{"compound": "MgS", "space_group": "P4_2/mnm, tetragonal", "method": "HSE06", "theoretical band gap [eV]": 4.49}
{"compound": "LuBa2O3Cl", "space_group": "P4/nmm, tetragonal", "method": "DD-RSH-CAM", "theoretical band gap [eV]": 6.44}
{"compound": "Pb2SrSe3", "space_group": "P-3m1, trigonal", "method": "PBE0-1/3", "theoretical band gap [eV]": 2.42}
{"compound": "NiCr2", "space_group": "Fd-3m, cubic", "method": "HSE06", "theoretical band gap [eV]": 0.00}
{"compound": "Rb2PtTe2", "space_group": "Immm", "method": "DD-RSH-CAM", "theoretical band gap [eV]": 1.98}
{"compound": "TcKRb2O4", "space_group": "I-4, tetragonal", "system": "pressure: 7.5 GPa", "method": "PBEsol", "theoretical band gap [eV]": 0.94}
{"compound": "SnHgS2", "space_group": "P3m1", "system": "+1.5% uniaxial strain along [11-20]", "method": "MGGAC", "remark": "doubtful: the gap is so narrow that the bands may be crossed or inverted", "theoretical band gap [eV]": 0.04}
{"compound": "PtPdCo4", "space_group": "F-43m", "method": "PBEsol", "theoretical band gap [eV]": 0.00}
{"compound": "SnMgPAs", "space_group": "I2_12_12_1, orthorhombic", "method": "HSEsol", "theoretical band gap [eV]": 1.58}
{"compound": "Ni4Mo", "space_group": "R-3m, rhombohedral", "measured": "Ni4Mo (phase not stated): band gap = 0 eV (metallic, no gap)", "method": "HSE06", "remark": "doubtful: the cell isn't fully relaxed", "theoretical band gap [eV]": 0.00}
{"compound": "CoRu3", "space_group": "P4/mmm", "method": "HSE06", "theoretical band gap [eV]": 0.00}
{"compound": "TlHF2", "space_group": "R-3m, rhombohedral", "method": "DD-r2SCANH", "theoretical band gap [eV]": 6.83}
{"compound": "Fe2Ni", "space_group": "Fd-3m", "method": "r2SCAN", "theoretical band gap [eV]": 0.00}
{"compound": "zincite (ZnO)", "measured": "band gap = 3.37 eV (wurtzite)", "method": "MVS", "theoretical band gap [eV]": 1.47}
{"compound": "CaI2", "space_group": "P-62m", "measured": "CaI2 (P-3m1): band gap = 6.0 eV", "method": "r2SCANh", "theoretical band gap [eV]": 3.94}
{"compound": "CuAuIrTi", "space_group": "Pmmm, orthorhombic", "method": "HSE06", "theoretical band gap [eV]": 0.00}